Crystal & System & Theory & d$_{max}$ from O to its first coordination shell [angstrom] & out-of-plane strain ε$_⊥$ for the (010) orientation [%] \\
\hline
wolframite-type GaTaO$_4$ & +2% isotropic strain within the (010) plane & DFT-HSE06 & 2.115 & -1.738 \\